Within r2SCAN+rVV10 shifted to the HSE06 gap, C9H6FNO3S [P-1, No. 2] is found to have a long-wavelength refractive index of 1.80, an electronic part of the relative permittivity (εel) of 3.22, an index of refraction at 589 nm of 1.85, a Δn (long-wavelength limit) of 0.436, an optical anisotropy Δn (589 nm) of 0.503 and an Abbe number (νd) of 20.
La3ScMg2 [P4/mmm] was studied in r²SCAN, where its magnitude of the Mg quadrupole coupling constant equals 1.39 MHz and its highest Mg NQR frequency equals 0.417 MHz.
Within r²SCAN, descloizite (lead zinc vanadate hydroxide) is found to have a principal EFG component Vzz at the Pb site of 13.6 ×10²¹ V/m², a (Vxx − Vyy)/Vzz at the Pb site of 0.90, a principal EFG component Vzz at the Zn site of -7.98 ×10²¹ V/m², a (Vxx − Vyy)/Vzz at the Zn site of 0.27, a magnitude of the Zn quadrupole coupling constant of 23.6 MHz and a highest Zn NQR frequency of 6.97 MHz.
ScSiTe3 [P-31m, No. 162] was studied in r2SCAN+rVV10, where its shear modulus μ equals 17.2 GPa, its Young's modulus E equals 42.3 GPa, its Poisson coefficient equals 0.23, its ρ equals 4.95 g/cm3, its K equals 22.6 GPa and its universal elastic anisotropy (AU) equals 2.4.
Within r2SCAN+rVV10 shifted to the HSE06 gap, CaPb2Cl6 [P42/mnm, No. 136] is found to have a long-wavelength refractive index of 1.89, an electronic part of the relative permittivity (εel) of 3.55, an index of refraction at 589 nm of 1.94, a Δn (long-wavelength limit) of 0.048, an optical anisotropy Δn (589 nm) of 0.049 and an Abbe number (νd) of 23.
Cs3LaAc2S6 [C2/m, No. 12] was studied in r2SCAN+rVV10, where its conduction-band effective mass equals 0.56 m_0.
KBa2AsO [P4/mmm, No. 123] was studied in HSE, where its calculated minimum direct energy gap equals 1.00 eV and its calculated band gap with SOC equals 0.92 eV.
Within r²SCAN, Lu5As2O10Cl [C2/m, No. 12] is found to have an effective mass of electrons at an angle of 5° to the normal of the ab plane of 1.1 m_0, an effective electron mass in the b direction of 1.4 m_0 and an electron effective mass me* at 5° from a of 5.9 m_0.